At the r2SCAN+rVV10 level, HfCl<sub>4</sub> adsorbed on W(110)-(2×1)-O with 0.5 ML O in threefold hollows (molecular adsorbate, areal density 0.88 nm⁻²) (remark: partly dissociated, with a bond stretched by over 18%; at best metastable, as a reacted form is lower in r2SCAN+rVV10) shows a shortest bond from adsorbate Cl to surface W of 2.54 Å, a shortest bond from adsorbate Hf to surface O of 2.08 Å and a largest change in Hf-Cl bond length on adsorption of 0.415 Å.
According to r2SCAN+rVV10, adsorption structure of SiCl<sub>4</sub> on bare, non-hydroxylated m-WO<sub>3</sub>(001) (molecular adsorbate, areal density 0.92 nm⁻²) has a shortest bond from adsorbate Cl to surface W of 3.09 Å and a largest change in Si-Cl bond length on adsorption of 0.025 Å.